Simulation summary

crystal	symmetry	system	method	average displacement of first-nearest-neighbor atoms away from the defect site [angstrom]	largest displacement magnitude among host-lattice atoms [angstrom]
Tl₂Hf₃Mg₃	Amm2	neutral magnesium-on-thallium antisite (site 1 of 2), simulation box of 32 atoms	DFT (LDA)	-0.009	0.044